Cs2AgBiBr6 in Fm-3m | r2SCAN meta-GGA | calculated density 4.83 g/cm³ | formation energy with respect to competing phases -12 meV atom⁻¹ | cohesive energy per atom 2.76 eV per atom